First-principles data

compound, symmetry, method, result
Mg3Pt4Zn, I4/mmm, GGA-PBEsol, stiffness matrix element C33 176.9 GPa; stiffness matrix element C44 89.92 GPa; Poisson's ratio (Hill) 0.307; polycrystalline longitudinal sound velocity 4.343 km/s; isotropic aggregate VS 2.291 km/s; Debye temperature ΘD from the average sound velocity 309.6 K
Hf4SeS, P-6m2, GGA-PBEsol, stiffness matrix element C33 280.2 GPa; stiffness matrix element C44 102.0 GPa; unscreened plasma energy averaged over polarisation directions 2.692 eV; in-plane Drude plasma frequency 2.957 eV; Drude plasma energy ħω_p along the c axis 2.061 eV; directionally averaged resistivity–mean free path product 25.68 10⁻¹⁶ Ω m²
Ga2Al2P3Bi, #156, GGA-PBEsol, stiffness matrix element C33 129.5 GPa; stiffness matrix element C44 25.66 GPa; Poisson's ratio (Hill) 0.325; polycrystalline longitudinal sound velocity 4.840 km/s; isotropic aggregate VS 2.465 km/s; Debye temperature ΘD from the average sound velocity 290.5 K
Ba2PBr, #166, GGA-PBEsol, stiffness matrix element C33 43.10 GPa; stiffness matrix element C44 21.12 GPa; Poisson's ratio (Hill) 0.273; polycrystalline longitudinal sound velocity 3.529 km/s; isotropic aggregate VS 1.972 km/s; Debye temperature ΘD from the average sound velocity 197.9 K
Y4RuCu3, P4/mmm, GGA-PBEsol, stiffness matrix element C33 127.6 GPa; stiffness matrix element C44 40.63 GPa; Poisson's ratio (Hill) 0.302; polycrystalline longitudinal sound velocity 4.522 km/s; isotropic aggregate VS 2.410 km/s; Debye temperature ΘD from the average sound velocity 296.3 K
NbTaN, #129, rev-vdW-DF2, stiffness matrix element C33 404.6 GPa; stiffness matrix element C44 88.53 GPa; Poisson's ratio (Hill) 0.312; polycrystalline longitudinal sound velocity 5.813 km/s; isotropic aggregate VS 3.036 km/s; Debye temperature ΘD from the average sound velocity 429.9 K
CuHf5, #123, GGA-PBEsol, stiffness matrix element C33 156.0 GPa; stiffness matrix element C44 69.54 GPa; Poisson's ratio (Hill) 0.306; polycrystalline longitudinal sound velocity 3.726 km/s; isotropic aggregate VS 1.968 km/s; Debye temperature ΘD from the average sound velocity 242.2 K
Tl2CuPSe2, #119, GGA-PBEsol, stiffness matrix element C33 70.45 GPa; stiffness matrix element C44 29.72 GPa; Poisson's ratio (Hill) 0.333; polycrystalline longitudinal sound velocity 3.435 km/s; isotropic aggregate VS 1.718 km/s; Debye temperature ΘD from the average sound velocity 194.2 K